DFT results

Calculations on an O atom (bonded to 4 In; 3.44 Å from the defect) at interstitial H (charge -1; as a hydroxyl; nearest metals In at 2.5 Å, In at 2.6 Å, In at 2.8 Å, In at 2.9 Å and In at 3.3 Å) in amorphous In2O3 with LAK on r2SCAN geometries (remark: such values missed their lab check; a learned potential made the glass; it may ionize in a larger cell; metals trap two of the electrons, and in HSE06 such forms are almost never as stable as charge +1) yield an oxygen-17 quadrupolar coupling C_Q of 1.19 MHz. With r2SCAN meta-GGA, we obtain for selenium-doped AlP (F-43m) with a dopant concentration of 7.6×10²⁰ atoms/cm³ (3.12% of the phosphorus replaced) (periodic dopants in the neutral charge state, lattice vectors of the r2SCAN-relaxed undoped host, spin-orbit effects omitted) (remark: the same calculation in HSE06 missed its lab check) a calculated band gap change of the undoped host at the same electron concentration in a jellium background of -0.011 eV, an optical mass m<sub>opt</sub> with the donors replaced by host atoms and jellium at the same free-electron count of 0.421 mₑ and an intraband plasma frequency of the pure host at equal electron doping with a homogeneous neutralizing background of 1.58 eV. With r2SCAN meta-GGA, we obtain for the nitrogen-nitrogen pair (NO–NO) in monoclinic ZrO<sub>2</sub> (charge +2, at a 3-fold site of O, C1 symmetry, atom: the other of the defect's two N, with 1 N and 2 Zr as neighbours) (remark: the ground state's spin is unsure) an Einstein frequency along the stiffest axis (all other atoms fixed) of 1045 cm⁻¹, an Einstein-oscillator wavenumber ν̃_E for one atom vibrating along its second-stiffest axis in an otherwise rigid lattice of 494 cm⁻¹ and a lowest principal Einstein frequency of the atom with the rest of the lattice held fixed of 312 cm⁻¹. Calculations on the reaction H<sub>2</sub>* → 2 H* on Si-terminated tetragonal WSi<sub>2</sub>(112) precovered with 9.6 Cl per nm² (slab area 1.24 × 10⁻¹⁴ cm² per cell) with r2SCAN+rVV10//rev-vdW-DF2 (remark: not checked against measurements; a stray imaginary mode, so a lower structure may lie near; the surface itself rearranges; the layer rearranges into a lower form than its reference; the search may have missed a lower arrangement of the layer; may include a further rebuilding of the surface) yield a ΔE<sub>rxn</sub> (species adsorbed separately) of -0.36 eV. Calculations on Si on Hf's site next to Ta on Hf's site in HfZrO4 in Pc (polar orthorhombic phase, Hf and Zr in alternate (001) planes, charge 0, spin 1/2, about C1 symmetry, nucleus: Si with 4 O at 1.64 to 1.69 Å, part of the defect, 4.16 Å from the atom with the most spin) with PBEsol on HSE06 geometries (remark: this charge is never the stable one) yield a net spin within the atom's Voronoi cell of 0.000 electrons. Calculations on a trivalent silicon defect bonded to two Si atoms and one O atom near the interface of Al-doped HfO<sub>2</sub>/SiO<sub>2</sub> on Si(001) (0.4 Å into the Si from interface 4, the lower (001) face of Si against SiO2, total charge 0, reaction: Si• + H2 → Si-H + H) with HISS (remark: one path at one site in one model; the released atom ends up bonded, not free; an end point may not be fully relaxed; the path dips below its start; the reactants have a lower arrangement; the same calculation in HSE06 missed its lab check) yield a forward barrier height of 0.74 eV and a reaction energy (negative = exothermic) of -0.22 eV. Calculations on the reaction Ti(N(CH3)2)3(Cp)* → Ti(CH3NCH2)(N(CH3)2)2(Cp)* + H* on Si-terminated TiSi(210) (axes b < c < a) with rev-vdW-DF2 (remark: this method puts whole depositions too far uphill) yield a ΔE<sub>rxn</sub> (species adsorbed separately) of 0.04 eV. With r2SCAN molecular dynamics, we obtain for one impact of a neutral 25 eV Cl atom on Si(100)-(2×1), with one Cl on each dimer atom (incident along the normal, on a line that passes 1.91 Å from Si 1.2 Å below the top and 0.14 Å from Si 2.5 Å below the top, slab at 0 K, depths below the host's highest atom, negative above it) (remark: one trajectory, not a mean) an E<sub>k</sub>(projectile) at t = 33.3 fs of 25.40 eV, an E<sub>k</sub>(projectile) at t = 38.6 fs of 25.27 eV, an E<sub>k</sub>(projectile) at t = 51.7 fs of 6.16 eV, an E<sub>k</sub>(projectile) at t = 90.5 fs of 0.25 eV, an E<sub>k</sub>(projectile) at t = 257.4 fs of 0.05 eV and an E<sub>k</sub>(projectile) at t = 383.4 fs of 0.66 eV. With r2SCAN meta-GGA, we obtain for Ar trapped at a vacancy of Si in CoSi2 in Fm-3m (remark: not checked against measurements) a log10 of the vacancy-to-host-atom ratio at which half of the argon is trapped at 100 °C of -28.6, a log10 of the vacancy-to-host-atom ratio at which half of the argon is trapped at 400 °C of -15.7 and a log10 of the vacancy-to-host-atom ratio at which half of the argon is trapped at 800 °C of -9.8. With HISS, we obtain for the boron-vacancy pair (BSi–VSi) in zinc-blende Si<sub>0.5</sub>Ge<sub>0.5</sub> (ordered-alloy cell, N↑ − N↓ equivalent to 2 μB with defect charge -1 and 1 μB with defect charge -2) (remark: the spin is unsure; the pair isn't bound at some charges; this method missed its lab check) a (−1/−2) defect level above the top of the valence band of 1.11 eV and a (−1/−2) defect level below the bottom of the conduction band of 0.24 eV. With HSE06 hybrid DFT, we obtain for the tin-nitrogen pair (Sn<sub>Hf</sub>–N<sub>i</sub>) in monoclinic HfO<sub>2</sub> in P2<sub>1</sub>/c (charge +2, spin 1/2, about C1 symmetry, nucleus: O with 4 Hf at 2.08 to 2.25 Å, 2.41 Å from the atom with the most spin) an oxygen-17 hyperfine interaction tensor eigenvalue closest to zero of -8.45 MHz, a ¹⁷O principal hyperfine coupling constant (middle by magnitude) of -8.47 MHz, an oxygen-17 hyperfine interaction tensor eigenvalue farthest from zero of -18.6 MHz and a core spin-polarisation contribution to A<sub>iso</sub>(¹⁷O) of 2.34 MHz. Calculations on V_O defect in amorphous In-Ga-Zn oxide, In/Ga/Zn = 2/3/1 (174-atom cell, configuration 4) with DD-PBE0 + transition-state theory with r2SCAN prefactors (remark: a learned potential made the glass; not checked against measurements; corrected for the glass's own relaxation) yield a log10 of the effective defect diffusivity in cm²/s at 100 °C, Fermi level at the conduction band minimum, including trapping at charge 0 of -25.8, a log10 of the effective defect diffusivity in cm²/s at 200 °C, Fermi level at the conduction band minimum, including trapping at charge 0 of -20.3, a log10 of the effective defect diffusivity in cm²/s at 300 °C, Fermi level at the conduction band minimum, including trapping at charge 0 of -16.7 and a log10 of the effective defect diffusivity in cm²/s at 400 °C, Fermi level at the conduction band minimum, including trapping at charge 0 of -14.2. With r2SCAN+rVV10, we obtain for a bilayer of MoSiGeN4 (N-Si-N-Mo-N-Ge-N from the bottom) in AbBcBbA CaAbAaC stacking (stacking notation starts at the bottom, capitals mark anions) (remark: not checked against measurements) a VBM at Γ relative to the vacuum level above of -5.812 eV, a contribution of layer 1 from the bottom to the valence band maximum of 1 %, a contribution of layer 2 from the bottom to the valence band maximum of 99 %, a conduction band minimum at K relative to the top vacuum level of -5.001 eV, a layer 1 contribution to the CBM (layers counted from the bottom) of 100 % and a layer 2 contribution to the CBM (layers counted from the bottom) of 0.00 %. With HSE06 on r2SCAN geometries, we obtain for an In atom (bonded to 6 O; 3.34 Å from the defect) at interstitial H (charge -1; as H on metal; nearest metals Zn at 1.8 Å, In at 2.0 Å, In at 3.3 Å, In at 3.3 Å and In at 3.4 Å) in amorphous In-Zn oxide (In:Zn = 5:1) (remark: such values missed their lab check, which had only other elements; a learned potential made the glass; usually not the lowest form at this charge) a ¹¹⁵In nuclear quadrupole coupling constant (C_Q) of -342 MHz. Calculations on the reaction La-O-H* + Zr(NMe2)4 → La-O-Zr(NMe2)3* + HNMe2 (next cycle's ligand exchange; following O-H* + LaCp3 → O-La(C5H5)2* + CpH and then O-La(C5H5)2* + H2O → O-La(C5H5)(OH)* + CpH and then O-La(C5H5)(OH)* + H2O → O-La(OH)2* + CpH; the grafted La is bonded to two O and two OH of the surface) on α-cristobalite SiO<sub>2</sub>(101) at a hydroxyl coverage of 4.9 nm⁻² (one OH per silanol Si) (simulation box cross-sectional area: 1.63 nm2) with RPBE//r2SCAN+rVV10 (remark: not checked against measurements; includes a rearrangement of the surface; other bonds change too; the starting surface has a lower form) yield a binding energy of the reactant to the surface (negative if bound) of -0.38 eV. With r2SCAN meta-GGA, we obtain for F-doped MgZnO<sub>2</sub> (Pmc2₁), 3.12% F_O, 1.3×10²¹ cm⁻³ (ordered alloy, periodic array of neutral dopants, site beside 2 Mg and 2 Zn, at the undoped r2SCAN lattice, site symmetry m, no spin-orbit coupling) (remark: not checked against measurements; another form is close in energy, and other methods may prefer it) a Fermi level relative to the conduction band minimum of the undoped host at the same electron concentration with a jellium background of 1.101 eV. With rev-vdW-DF2//r2SCAN+rVV10, we obtain for N<sub>2</sub>O adsorbate on a clean GaN(10-10) substrate (not dissociated, surface concentration 1.01E14 cm-2) (remark: not checked against measurements) an adsorption energy (negative if bound) of -0.99 eV. With RPBE//rev-vdW-DF2, we obtain for CH2CH2OH adsorbed on Ir(111) precovered with 3.1 acac per nm² (1.61 nm² cell, acac: acetylacetonate) (remark: the same calculation in rev-vdW-DF2 missed its lab check on clean surfaces; the layer rearranges into a lower form than its reference; the layer has a lower arrangement that the search missed; the search may have missed a lower arrangement of the layer) a ΔE<sub>f</sub> (vs. CH<sub>4</sub>(g), H<sub>2</sub>O(g), H<sub>2</sub>(g)) of 3.89 eV. With rev-vdW-DF2 + harmonic transition-state theory, we obtain for outward diffusion of P at the Si-terminated hexagonal MoSi<sub>2</sub>(10-11) surface (θ_P = 1.4 nm⁻², IS: lowest subsurface minimum at depth ≤ 2.15 Å, FS: lowest on-surface minimum) (remark: not checked against measurements; a host atom moved far off its site; metastable, as a structure with a displaced host atom lies over 1 eV lower; the saddle leads to a state with a displaced host atom) a decimal logarithm of the rate constant k in reciprocal seconds at 200 °C of 5.5, a decimal logarithm of the rate constant k in reciprocal seconds at 300 °C of 6.8 and a decimal logarithm of the rate constant k in reciprocal seconds at 400 °C of 7.7. With r2SCAN meta-GGA, we obtain for B on Al's site next to a vacancy of N in wurtzite AlN in P63mc (net spin 1 μB at charge 0 and 0 μB at charge -1) (remark: a lower electronic state was found; such energies were too low in their lab check) a vertical photoionization energy for electron emission from charge state -1 of 2.48 eV and a classical (Franck-Condon) emission energy for radiative hole capture at charge -1 of 2.42 eV. With harmonic transition-state theory on optB88-vdW//rev-vdW-DF2, we obtain for the reaction Rh(CH2CHCHCH2)(Cp)* → Rh(CH2CHCHCH2)* + (Cp)* on Rh(111) precovered with 7.6 CO per nm² (1.57 nm² cell) (remark: the same calculation in rev-vdW-DF2 missed its lab check on clean surfaces' barriers; may be too fast, as any rise to the separated fragments isn't counted) a log10 of the probability of reaction per impinging gas molecule at 300 °C, provided the layer does not block it of 0.0. With HSE06 hybrid DFT, we obtain for substitutional manganese (MnGe) in diamond-cubic Ge in Fd-3m (at the measured lattice, charge -1, spin 2, about Cs symmetry, nucleus: Ge with 4 Ge at 2.43 to 2.46 Å, 4.01 Å from the atom with the most spin, mean of 2 alike) a net spin within the atom's Voronoi cell of 0.010 electrons, an atomic s spin population ρ<sub>s</sub> (PAW sphere) of 0.004 electrons and a p-orbital spin population in the atom's PAW sphere of 0.003 electrons. With optB86b-vdW on r2SCAN geometries, we obtain for Os solute in VN in P-6m2 (chemical potentials bounded by the elemental phases or spontaneous vacancy formation, competing compounds not considered) (remark: not checked against measurements) an equilibrium activation energy for diffusion by the interstitial mechanism, relative to its most stable site (V-rich limit) of 10.50 eV and an equilibrium activation energy for diffusion by the interstitial mechanism, relative to its most stable site (N-rich limit) of 13.24 eV. Calculations on an O atom (bonded to 3 In and 1 Zn; 3.89 Å from the defect) at an O vacancy with one H 2.2 Å away (charge -1; as H on metal; the missing O was bonded to 2 Ga and 1 Zn; the metals nearest to the vacant site are Ga at 1.6 Å, Ga at 1.6 Å, Zn at 2.1 Å, Ga at 3.2 Å and Zn at 3.4 Å) in amorphous InGaZnO4 (cooled at 3 K/ps) with LAK on r2SCAN geometries (remark: such values missed their lab check; a learned potential made the glass; metals trap two of the electrons, and in HSE06 such forms are almost never as stable as charge +1) yield an oxygen-17 quadrupolar coupling C_Q of 2.24 MHz. With ωB97M-V/SMD//B3LYP-D4, we obtain for the Si(OH)<sub>3</sub>-C<sub>2</sub>H<sub>5</sub> cluster (modelling a low-k film, as deposited or after a plasma) undergoing H<sub>3</sub>O⁺-assisted hydrolysis of its Si-C bond in water (3 more waters included explicitly, 1 mol dm⁻³ etchant, proceeds dissociatively) (remark: this method missed its lab check; probably too high, as the hydronium must stay beside the bond) an activation free energy at 25 °C (largest rise from the reactants or any earlier minimum) of 171.1 kJ mol⁻¹, a log10 of the reaction rate per bond in 1/s from the Eyring equation at 25 °C with 1 M etchant of -17.2 and a common logarithm of the per-bond second-order rate constant k<sub>2</sub> in L mol⁻¹ s⁻¹ (Eyring theory, 25 °C, infinite dilution) of -17.2. Calculations on an O atom (bonded to 2 Ga and 1 Zn; 3.56 Å from the defect) at an O vacancy with one H 2.6 Å away (charge -1; as H on metal; the missing O was bonded to 3 Ga; the metals nearest to the vacant site are Ga at 1.4 Å, Ga at 1.6 Å, Ga at 2.2 Å, Ga at 3.4 Å and Zn at 3.4 Å) in a-Ga-Zn-O (cation ratio Ga:Zn = 2:1) with HSE06 on r2SCAN geometries (remark: such values missed their lab check; a learned potential made the glass; metals trap two of the electrons) yield an oxygen-17 quadrupolar coupling C_Q of 5.10 MHz. Calculations on Br on O's site in alpha-MoO3 in Pnma (on the 4c site with 1 Mo neighbours at a mean 1.67 Å) with HSE06 hybrid DFT (remark: a lower state may be missing; this method missed its lab check on levels) yield a ZPL (h⁺ capture at q = 0) of 2.43 eV, a relaxation energy E<sub>rel</sub> (hole capture, initial charge 0) of 0.64 eV, a ⟨ħω⟩ (h⁺ capture, initial q = 0) of 82 meV, a lower bound to the Huang-Rhys S factor for hole capture at a centre in charge state 0 of 7.8, a classical activation energy for non-radiative capture of a hole by the defect with charge 0 of 1.26 eV and a PL peak position for radiative hole capture by the 0 charge state of 1.79 eV. Calculations on N on C's site with added H near the interface of nitrided SiO2 on the polar faces of 4H-SiC (Si-face 4H-SiC(0001)/nitrided SiO<sub>2</sub> interface 1, 6.4 Å on the 4H-SiC side) with TASK (remark: one site in one model; its depth differs with its charge; the same calculation in HSE06 missed its lab check) yield an E(+2/0) − E<sub>V</sub> in terms of the 4H-SiC valence band edge of 0.82 eV. Calculations on an In atom (with a share of the trapped electrons; neighbours O at 2.08, 2.16, 2.24 and 2.35 Å; nearest metal Ga at 2.70 Å; 2.13 Å from the defect) at an O vacancy with one H 3.8 Å away (charge -1; as H on metal; the missing O was bonded to 3 Ga; the metals nearest to the vacant site are Ga at 1.4 Å, In at 2.1 Å, Zn at 2.4 Å, Ga at 3.3 Å and Ga at 3.4 Å) in amorphous multicomponent oxide with In, Ga and Zn cations in a mole ratio of 1:3:2 with HSE06 ΔSCF on r2SCAN geometries (remark: not checked against measurements; a learned potential made the glass; metals trap two of the electrons, and in HSE06 such forms are almost never as stable as charge +1; without the cell's charged background, about 0.2 eV higher per unit of positive charge) yield a XPS chemical shift ΔE<sub>b</sub> of the In 3d level relative to its mean in the defect-free film of -0.26 eV. Calculations on a shorted capacitor of wurtzite Ga0.67Sc0.33N (0001) between Rh(111) electrodes (8 cation planes thick, ordered alloy with zigzag chains of the rarer cation, fcc Rh strained to fit the film, abrupt single-domain model) with PBEsol with a finer k-mesh on r2SCAN+rVV10 geometries (remark: the same calculation in HSE06 missed its lab check) yield a φ<sub>Bn</sub> at the interface where P points from the electrode into the film of 1.61 eV, an electron injection barrier at the electrode to which the polarization points of 1.89 eV, a p-type SBH (polarization away from the interface) of 1.45 eV and a hole barrier Φ<sub>h</sub> at the interface with positive bound polarization charge of 1.16 eV. With r2SCAN meta-GGA, we obtain for Cl-substituted anatase TiO<sub>2</sub> (I41/amd) ([Cl] = 4.6×10²⁰ cm⁻³, 0.781% of O sites) (periodic array of neutral dopants, at the undoped r2SCAN lattice, site symmetry m) (remark: not checked against measurements; another form is close in energy, and other methods may prefer it) a change in Fermi level penetration into the conduction band caused by the spin–orbit interaction (undoped host, rigid-band model, matched electron concentration) of 0.000 eV. Calculations on N on O's site next to Ti on Mg's site in MgO in Fm-3m (charge +2, spin 1/2, about C2v symmetry, nucleus: Ti with 5 O at 1.98 to 2.01 Å and 1 N at 2.00 Å, part of the defect, 2.0 Å from the atom with the most spin) with HSE06 hybrid DFT yield a net spin within the atom's Voronoi cell of -0.020 electrons, an atomic s spin population ρ<sub>s</sub> (PAW sphere) of -0.002 electrons, a p-orbital spin population in the atom's PAW sphere of -0.003 electrons and an atomic d spin population ρ<sub>d</sub> (PAW sphere) of -0.021 electrons.